formula & symmetry & theory & remark & result & experiment \\
\hline
LaIr4Zn8 & I4/mmm & DFT (r2SCAN) & - & Bader volume averaged over La sites 20.0 Å³; Bader volume averaged over Ir sites 20.3 Å³; Bader volume averaged over Zn sites 13.1 Å³ & - \\
TiAu$_{4}$Zn$_{5}$ & No. 123 & DFT (r2SCAN) & - & K$_{0}$ 131 GPa & - \\
HfTaNb$_{2}$ & No. 225 & DFT (r2SCAN) & - & total DOS at the Fermi energy calculated with SOC 1.65 per eV per atom; cohesive energy per atom with spin-orbit coupling (SOC) 6.48 eV atom⁻¹ & - \\
K3NaNp2S6 & C2/m & r²SCAN+rVV10 & - & separation of the two highest valence bands in the VBM spin channel 0.00 eV & - \\
Sr$_{2}$Ni$_{5}$Sn$_{4}$ & No. 12 & DFT (r2SCAN) & - & width of the hyperbolic region 0.00 eV; average interband contribution to Im(ε) in the 800–2500 nm range 30 & - \\
AcSnH & No. 63 & DFT (r2SCAN) & - & Ac 6d orbital occupancy per atom 2.1; mean energy of the filled actinium 6d states measured from the Fermi level -3.45 eV; Ac 5f orbital occupancy per atom 0.4; mean energy of the filled actinium 5f states measured from the Fermi level -3.23 eV; Sn 5s orbital occupancy per atom 1.3; mean energy of the filled tin 5s states measured from the Fermi level -7.86 eV & - \\
beta-Ca$_{2}$(SO$_{4}$)$_{2}$·H$_{2}$O & - & r²SCAN shifted to the HSE06 gap & - & n$_{o}$(589 nm) 1.59; refractive index for 589 nm light polarised parallel to the c-axis 1.60 & (CaSO4)2(H2O) (bassanite, C2): refractive index = 1.558 (single crystal, at 589 nm, in the basal plane), refractive index = 1.586 (single crystal, at 589 nm, along c) \\
Li2SrSnS4 & I-42m & DFT (r2SCAN) & - & abs(C$_{Q}$) for Sr 2.13 MHz; maximum strontium nuclear quadrupole resonance (NQR) frequency 0.355 MHz; electric field gradient V$_{zz}$ at Sn 0.54 ×10²¹ V/m²; tin electric field gradient (EFG) asymmetry parameter 0.00; electric field gradient V$_{zz}$ at S 13.0 ×10²¹ V/m²; sulfur electric field gradient (EFG) asymmetry parameter 0.12 & - \\
Ba2V2Te2O11 & P21/m & DFT (r2SCAN) & - & K$_{0}$ 46 GPa & - \\
IrPt$_{2}$Ge$_{4}$ & No. 12 & DFT (r2SCAN) & metallic, and in good metals electrons carry most of the heat & B/G ratio 2.06; longitudinal speed of sound 4.48 km s⁻¹; transverse elastic wave velocity v$_{t}$ 2.43 km s⁻¹; mean sound speed 2.72 km s⁻¹; Debye characteristic temperature 315 K; amorphous limit of the lattice thermal conductivity 0.79 W/m·K & - \\
CrFe$_{2}$Ni$_{5}$ & No. 139 & DFT (r2SCAN) & - & V/N 11.2 Å3/atom & - \\
Li2SrCoO4 & I-42m & hybrid DFT (HSE06) & - & calculated VBM–CBM gap 2.90 eV & - \\
Y2Pt4GaGe3 & P-4m2 & DFT (r2SCAN) & - & C$_{11}$ 192 GPa; C$_{12}$ 96.1 GPa; C$_{13}$ 140 GPa; C$_{33}$ 203 GPa; C$_{44}$ 42.9 GPa; C$_{66}$ 2.1 GPa & - \\
C$_{4}$H$_{9}$N & No. 14 & r²SCAN+rVV10 & - & m$_{h}$ at 19° to the (100) plane normal 2.1 mₑ; hole mass along the b-axis 2.7 mₑ; hole eff. mass (19° from c) 27 mₑ & - \\
ScZnAl & No. 71 & DFT (r2SCAN) & - & Sc 3d orbital occupancy per atom 2.1; mean energy of the filled scandium 3d states measured from the Fermi level -1.62 eV; Zn 3d orbital occupancy per atom 9.9; mean energy of the filled zinc 3d states measured from the Fermi level -7.43 eV; Al 3p orbital occupancy per atom 2.9; mean energy of the filled aluminum 3p states measured from the Fermi level -2.69 eV & - \\
Na$_{4}$PuO$_{4}$(OH)$_{3}$·2H$_{2}$O & No. 2 & r²SCAN+U & - & Pu 6d orbital occupancy per atom 1.7; normalized first moment of the occupied Pu 6d projected density of states about the VBM -3.12 eV; Pu 5f orbital occupancy per atom 4.8; normalized first moment of the occupied Pu 5f projected density of states about the VBM -1.56 eV; O 2p orbital occupancy per atom 4.8; normalized first moment of the occupied O 2p projected density of states about the VBM -2.15 eV & - \\
C$_{2}$H$_{3}$KN$_{4}$O$_{4}$ & No. 14 & r²SCAN+rVV10 & - & electron effective mass at 8° from [101] 11 mₑ; electron effective mass at 6° from [10$\bar{1}$] 25 mₑ; m$_{e}$* along b 48 mₑ & - \\
Mn$_{2}$GaCrO$_{6}$ & No. 1 & r²SCAN+U & - & Cr 3d orbital occupancy per atom 4.1; normalized first moment of the occupied Cr 3d projected density of states about the VBM -2.64 eV; O 2p orbital occupancy per atom 5.0; normalized first moment of the occupied O 2p projected density of states about the VBM -3.94 eV & - \\
W2C & Pnnm & DFT (r2SCAN) & - & average interband contribution to Im(ε) in the 800–2500 nm range 42 & - \\
Zr$_{6}$ZnGa$_{2}$ & No. 189 & DFT (r2SCAN) & - & abs(C$_{Q}$) for Ga 28.4 MHz; maximum gallium nuclear quadrupole resonance (NQR) frequency 14.2 MHz & - \\
ordered Ga$_{0.5}$Al$_{0.5}$Sb & No. 160 & hybrid DFT (HSE06) & - & calculated VBM–CBM gap 1.05 eV & - \\
Hf2RuPd & Fm-3m & DFT (r2SCAN) & - & ħω_p (intraband, unscreened) 5.54 eV; position of the lowest plasmon resonance 12.20 eV; −Re(ε)/Im(ε) at a wavelength of 633 nm 0.40; fraction of incident sunlight absorbed by an opaque specimen 41 %; visible transmittance T$_{vis}$ at a film thickness of 10 nm 44 %; average interband contribution to Im(ε) in the 800–2500 nm range 34 & - \\
SrScPO & No. 26 & r²SCAN shifted to the HSE06 gap & - & refractive index n along [100] at λ = 589 nm 2.89; n$_{b}$(589 nm) 2.46; refractive index for 589 nm light polarised parallel to the c-axis 2.47 & - \\
BaNiTeO6 & P312 & r²SCAN+U & - & Ba 5p orbital occupancy per atom 5.9; normalized first moment of the occupied Ba 5p projected density of states about the VBM -9.88 eV; Ni 3d orbital occupancy per atom 8.0; normalized first moment of the occupied Ni 3d projected density of states about the VBM -3.32 eV; Te 5s orbital occupancy per atom 0.7; normalized first moment of the occupied Te 5s projected density of states about the VBM -8.79 eV & - \\